When LaPtGa₂ (Cmmm) ((010) in-plane biaxial strain of -3%) is calculated with GGA-PBEsol, the volume per atom is 20 Å³/atom. We ran TASK on Mg₃BN₃ (P4/mmm) ((001) in-plane biaxial strain of +2%) and found that its strong-absorption onset (α = 10 μm⁻¹) is 4.490 eV, its reflectance at 589 nm is 11.81 %, its n at 589 nm is 2.046, its k (589 nm) is 0.046, its n at 193 nm is 2.244 and its k (193 nm) is 0.445. We ran MACE-MPA-0 (machine-learned potential) on Zr₃Co₃Zn₂Hg (Amm2) (ordering with Amm2 symmetry, 50% of pairs unlike) and found that its volume per atom is 16 Å³/atom. We ran GGA-PBEsol on Fe₂Pd₆Au (Fmmm) (AFM, alternating (010) planes) and found that its net spin moment is 0.0 μ_B/atom.